Calculated properties

Formula, Space group, Case, Method, Conduction band minimum below the vacuum level [eV]
Zn2Cd2Te3Se(11-1) slab, No. 5, "outermost layer Te, subsurface CdZn, from the bulk band edges", r2SCAN+rVV10, 4.17
triclinic CaSi2O5(100) slab, -, "outermost layer O, subsurface Si, O and O, from the bulk band edges", r²SCAN, 1.44
La2O2(O2), C2/m, "(201) surface, ending in O over La, from the bulk band edges", HSE06, 0.47
sodium tetrachlorozincate (Na2ZnCl4), No. 62, "(010) slab, outermost layer half a layer of Na, subsurface Cl, from the bulk band edges", r²SCAN, 1.98